Computed values

Task: estimate the hybrid DFT (HSE06) result for the N$_{\mathrm{O}}$–Zr$_{\mathrm{Hf}}$ center in monoclinic hafnium oxide [P2$_1$/c] (charge +2, spin 1/2, on the O site with 3 Hf at a mean 2.08 Å, about C1 symmetry, nucleus: O with 1 N at 1.38 Å, 2 Hf at 2.26 to 2.28 Å and 1 Zr at 2.28 Å, 1.38 Å from the atom with the most spin).
Answer: ¹⁷O hyperfine coupling (A$_{xx}$ + A$_{yy}$ + A$_{zz}$)/3 -13.4 MHz, anisotropic part b of the ¹⁷O hyperfine interaction (A∥ = a$_{iso}$ + 2b) -22.1 MHz, ¹⁷O quadrupole coupling constant -11.6 MHz, asymmetry parameter of the electric-field-gradient (EFG) tensor 0.49, spin-up minus spin-down electron count in the atom's Voronoi cell 0.119 electrons and l = 0 projected spin population in the atom's PAW sphere 0.002 electrons